HSE06 hybrid DFT run on Cu2SiTe3 [Cc, #9] finished: calculated minimum vertical band gap = 1.003 eV
r2SCAN meta-GGA run on Sc6O3N2 [C2/m] finished: heat of formation = -2.60 eV per atom
HSE06 hybrid DFT run on AgPbSeF [P4/nmm, #129], (1 0 0) surface, 8.2 Å film finished: calculated E_gap = 2.24 eV
HISS run on Pt3Ag [P-6m2] finished: D(E) averaged from about 0.4 eV below to about 0.4 eV above E_F = 0.594 states/eV per atom
DFT (PBEsol) run on Rh3Cu [R-3m] (remark: without LO-TO splitting) finished: ω_max(Γ) = 264 1/cm
DFT (PBEsol) run on Ti2NbSi2 [P4/mbm, #127], zirconium dopant on a titanium site (Zr_{Ti}), 1 in 12 finished: substitution energy E_sub = 0.02 eV
DFT (PBEsol) run on ScF3 [R-3c, #167], neutral scandium vacancy (V_{Sc}), 32-atom cell finished: mean outward displacement of first-shell atoms from the defect site = -0.151 angstrom, maximum atomic displacement in the host lattice = 2.077 angstrom
HSE06 hybrid DFT run on KBa2BiO5 [Immm, #71] finished: calculated minimum vertical band gap = 3.114 eV